DFT results

We ran HISS on near-interface regular Al–O bond, a-Al2O3 on a-In3GaZn2O8 (0.0 Å into the amorphous Al2O3 from interface 1, total charge 0, reaction: among the atoms of Al-O + HF, a step that breaks Zn-O, Zn-O, O-H, O-Al and Al-O and forms Ga-O, Zn-O, Zn-O, Zn-O, O-H and Al-O) (remark: one path at one site in one model; may include a change elsewhere in the stack; not checked against measurements) and found that its reaction energy is -0.20 eV.

When a regular Hf-O bond near the interface of amorphous HfO2 on amorphous InGaZnO4 (1.5 Å into the amorphous HfO2 from interface 2, total charge 0, reaction: Hf-O + H2 → Hf-H + H-O) is calculated with r²SCAN+rVV10 (remark: one path at one site in one model; not checked against measurements), the reaction energy is 0.40 eV.

We ran r2SCAN on a Si dangling bond (backed by three Si, a model of the Pb1 centre) near the interface of SiO2 on Si(001) (model 2) (1.1 Å into the Si from interface 2, total charge 0, reaction: Si-H → H in one of that atom's back bonds) (remark: one path at one site in one model; the bonds that change differ from those named; an end point may not be fully relaxed; the path dips below its end; the same calculation in HSE06 missed its lab check) and found that its reaction energy is 1.44 eV.

When regular Si-Si bond near the Si4O5N2/Si(001) interface (1.0 Å into the Si from interface 1, total charge +1, reaction: among the atoms of Si-H-Si, a step that breaks Si-H and Si-H and forms Si-Si and O-H) is calculated with HSE06 (remark: one path at one site in one model; the products have a lower arrangement; not checked against measurements), the reaction energy is 1.26 eV.

When the dangling orbital on arsenic coordinated by two Ga and one Al in the vicinity of the interface that Al2O3 forms with the As-terminated (001) surface of GaAs (1.0 Å into the GaAs from interface 2, the lower As-terminated (001) face of GaAs against Al2O3, total charge 0, reaction: As• + H2O → As-OH + H) is calculated with RPBE (remark: one path at one site in one model; the released atom ends up bonded, not free; an end point may not be fully relaxed; the path dips below its start; the reactants have a lower arrangement; the products have a lower arrangement; not checked against measurements), the reaction energy is 1.13 eV.

When a regular O atom near the interface of amorphous Al2O3 on β-Ga2O3(-201) (5.4 Å into the amorphous Al2O3 from interface 2, total charge +1, reaction: O-H → H on another O, sought towards the channel's middle) is calculated with r2SCAN (remark: one path at one site in one model; the reactants have a lower arrangement; the products have a lower arrangement; not checked against measurements), the reaction energy is 0.36 eV.

We ran HSE06 on nitrogen vacancy near the Si3N4/Si(001) interface (0.3 Å into the amorphous Si3N4 from interface 1, total charge +1, reaction: among the atoms of the N vacancy + H2, a step that breaks H-H and forms Si-H, Si-N and Si-H) (remark: one path at one site in one model; not checked against measurements) and found that its reaction energy is -2.26 eV.

We ran r2SCAN on a regular silicon-silicon bond near the interface of SiO2 on Si0.75Ge0.25(001) biaxially strained to match silicon (1.6 Å into the Si0.75Ge0.25 from interface 1, total charge 0, reaction: among the atoms of Si-Si + H2O, a step that breaks Si-Si and O-H and forms Si-O, Si-H and Si-O) (remark: one path at one site in one model; not checked against measurements) and found that its reaction energy is 0.27 eV.

We ran r²SCAN+rVV10 on a near-interface N-Si2 dangling bond in the Si2N2O/Si(001) system (4.6 Å into the amorphous Si2N2O from interface 1, total charge 0, reaction: N-H + H′2 → N-H′ + HH′) (remark: one path at one site in one model; not checked against measurements) and found that its reaction energy is 0.00 eV.

We ran HSE06 on silicon dangling bond backed by one germanium, one oxygen and one silicon atom near the interface of HfO2/SiO2 on Si0.75Ge0.25(001) strained to the silicon lattice (0.6 Å into the Si0.75Ge0.25 from interface 1, the upper (001) face of Si0.75Ge0.25 against SiO2, total charge 0, reaction: Si-H + NH3 → Si-NH2 + H2) (remark: one path at one site in one model; the molecule starts bonded to another atom; an end point may not be fully relaxed; the path dips below its end; the products have a lower arrangement; not checked against measurements) and found that its reaction energy is 2.73 eV.

We ran HSE06 on a N3≡Ga• dangling bond near the SiO2/GaN polar-face interfaces (0.7 Å into the GaN from interface 1, the Ga face, (0001), of GaN against SiO2, total charge 0, reaction: Ga-H + H′2 → Ga-H′ + HH′) (remark: one path at one site in one model; an end point may not be fully relaxed; the path dips below its end; not checked against measurements) and found that its reaction energy is -0.42 eV.

When oxygen vacancy near the a-SiO2/a-InGaZnO4 interface (5.5 Å into the amorphous SiO2 from interface 1, total charge +1, reaction: among the atoms of Si-H-Si, a step that breaks O-Si and Si-H and forms In-O, O-H and Si-Si) is calculated with HISS (remark: one path at one site in one model; not checked against measurements), the reaction energy is 1.79 eV.